Computed values

When CrN2 (P63/mmc) is calculated with r²SCAN, the G-modulus is 250 GPa and the Young's modulus is 604 GPa.
We ran r²SCAN on Nb3 O10 Sr4 (I4/mmm, No. 139) and found that its G-modulus is 78 GPa and its Young's modulus is 202 GPa.
We ran r²SCAN on LaCrOS2 (Pnma) and found that its G-modulus is 53 GPa and its Young's modulus is 134 GPa.
We ran r²SCAN on Ce2 Ni3 Si4 Zn1 (P-4m2, No. 115) and found that its G-modulus is 76 GPa and its Young's modulus is 183 GPa.
When Hf3 N1 P1 (Cmcm, No. 63) is calculated with r²SCAN, the G-modulus is 120 GPa and the Young's modulus is 298 GPa.
When ScHf2N3 (P-3m1) is calculated with r²SCAN, the G-modulus is 183.1 GPa and the Young's modulus is 444 GPa.
When Ga5 Pt3 Y2 (Cmc21, No. 36) is calculated with r²SCAN, the G-modulus is 43 GPa and the Young's modulus is 114 GPa.
When Ga1 S3 Y1 (Cmc21, No. 36) is calculated with r2SCAN+rVV10, the G-modulus is 17.3 GPa and the Young's modulus is 44.5 GPa.
We ran r2SCAN+rVV10 on In2 S6 Zn3 (R3, No. 146) and found that its G-modulus is 25 GPa and its Young's modulus is 65 GPa.
We ran r²SCAN on Li5Au6Ge (Immm) and found that its G-modulus is 17 GPa and its Young's modulus is 46 GPa.
When weberite-type Y3TaO7 (C2221, No. 20) is calculated with r²SCAN, the G-modulus is 87 GPa and the Young's modulus is 218 GPa.
When Ti3Cu2 (I4/mmm) is calculated with r²SCAN, the G-modulus is 55 GPa and the Young's modulus is 144 GPa.
We ran r²SCAN on Ca1 O4 Rh2 (Pnma, No. 62) and found that its G-modulus is 88 GPa and its Young's modulus is 230 GPa.
When tetragonal LaC2 is calculated with r²SCAN, the G-modulus is 39 GPa and the Young's modulus is 103 GPa.
When Li2Mn2Si2O7 (Ama2) is calculated with r2SCAN+U+rVV10, the G-modulus is 52 GPa and the Young's modulus is 134 GPa.
When Bi1 P1 Sc2 (R-3m, No. 166) is calculated with r²SCAN, the G-modulus is 43 GPa and the Young's modulus is 110 GPa.
We ran r2SCAN+rVV10 on Ca1 Ge2 O10 Sr1 Ti2 (P21, No. 4) and found that its G-modulus is 42 GPa and its Young's modulus is 113 GPa.
When Hf3N4 (Fd-3m) is calculated with r²SCAN, the G-modulus is 103 GPa and the Young's modulus is 269 GPa.
When O9 Sr2 V3 (Cc, No. 9) is calculated with r2SCAN+U, the G-modulus is 40 GPa and the Young's modulus is 104 GPa.
We ran r²SCAN on Ge1 O4 Zr1 (Cmmm, No. 65) and found that its G-modulus is 115 GPa and its Young's modulus is 296 GPa.
We ran r²SCAN on Ga2 S4 Sr1 (Cccm, No. 66) and found that its G-modulus is 24 GPa and its Young's modulus is 60 GPa.
Measurements on WSe2 (P63/mmc) find a Young's modulus of 258.6 GPa (monolayer). We ran r2SCAN+D4 on 2H-WSe2 and found that its G-modulus is 36 GPa and its Young's modulus is 86 GPa.
When Mg1 Ni4 Ti3 (R-3m, No. 166) is calculated with r²SCAN, the G-modulus is 58 GPa and the Young's modulus is 153 GPa.
We ran r²SCAN on CaLaNi2 (Amm2) and found that its G-modulus is 19 GPa and its Young's modulus is 51 GPa.